| formula | space group | case | theory | remark | substitution energy [eV] |
|---|---|---|---|---|---|
| NaBiZr2O6 (sodium bismuth zirconium oxide) | R3, #146 | lead substitutional on bismuth, 1/4 substitution | PET-OMat-S (machine-learned potential) | - | 0.8 |
| cobalt distannide | I4/mcm, #140 | arsenic substitutional on cobalt, 1/8 substitution | vdW-DF2 | doubtful: it includes the strain energy of another functional's geometry | 1.0 |
| TaMoN (tantalum molybdenum nitride) | P4/nmm, #129 | antimony substitutional on molybdenum, 1/8 substitution | r2SCAN | - | 2.9 |
| chalcopyrite ZnGeAs2 | I-42d | B substituting for Ge, 1 in 8 | vdW-DF2 | doubtful: it includes the strain energy of another functional's geometry | 1.1 |
| palladium silicide | P31m, #157 | gold substitutional on palladium (4-fold site), 1/18 substitution | LDA | doubtful: it includes the strain energy of another functional's geometry | 1.1 |
| zinc-blende indium(III) antimonide | - | mercury substitutional on indium, 1/16 substitution | PBEsol | - | 0.5 |
| Ga5AlSb6 (gallium aluminum antimonide) | Pmm2, #25 | tin substitutional on gallium (site 2 of 3), 1/10 substitution | PBEsol | doubtful | 0.7 |
| tetragonal silicon disulfide | - | manganese substitutional on silicon, 1/8 substitution | MACE-MPA-0 (machine-learned potential) | - | 1.5 |
| orthorhombic perovskite strontium hafnate | Pnma, #62 | barium substitutional on strontium, 1/8 substitution | PBEsol | - | 0.2 |
| W3VS4Te4 | P3m1, #156 | arsenic substitutional on tellurium (site 2 of 4), 1/16 substitution | r2SCAN+D3(BJ) | - | 0.4 |
| tantalum(IV) sulfide | R-3m, #166 | sodium substitutional on tantalum, 1/8 substitution | HSE06+D3(BJ) | - | 2.7 |
| Sc5Si3 (scandium silicide) | P6_3/mcm, #193 | germanium substitutional on scandium (8-fold site), 1/20 substitution | PBEsol | - | 1.5 |